Computed values

According to r²SCAN+rVV10, a free-standing (-101) slab of monoclinic (P21/c) HfO2 with 8 cation layers (surface loading of 1 HF for every 35 Å² of each face) (remark: not checked against measurements) has a surface stress f_xx (x along the 5.18 Å cell edge, tensile > 0) of 0.38 N/m, a transverse surface stress (90° to the 5.18 Å cell axis, tensile > 0) of 2.43 N/m and a magnitude of the surface stress f_xy (x along the 5.18 Å cell edge) of 0.01 N/m.

According to r²SCAN+rVV10, a free-standing (100) film of 8 cation layers cut from tetragonal (P42/nmc) Hf0.5Zr0.5O2 (indexed on a 3.6 × 3.6 × 5.2 Å cell, Hf and Zr in alternate planes, with 1 H2O taken up on each face per 37 Å² cell) (remark: not checked against measurements; it may have no barrier to the lower form; only metastable) has a surface stress f_xx (x along the 5.18 Å cell edge, tensile > 0) of 0.71 N/m, a transverse surface stress (90° to the 5.18 Å cell axis, tensile > 0) of 1.58 N/m and a magnitude of the surface stress f_xy (x along the 5.18 Å cell edge) of 0.52 N/m.